Calculated properties

## Ba1 O3 P1 [Fm-3m, no. 225]
HSE06 results
mass per unit volume: 6.121 g/cm^3
mean nearest-neighbour distance: 2.000 Å
unit-cell parameter a: 7.772 Å
average nearest-neighbor distance at the 6-coordinate P site: 1.943 Å

## MgZrAg [P4/nmm]
HSE06 results
average DOS within approximately ±0.2 eV of the Fermi level: 0.281 states/eV per atom
Hill-averaged shear modulus GH: 42.47 GPa
isotropic Young's modulus in the Voigt–Reuss–Hill (VRH) scheme: 105.8 GPa
elastic stiffness coefficient c11: 127.4 GPa
elastic stiffness coefficient c12: 36.93 GPa
elastic stiffness coefficient c13: 53.93 GPa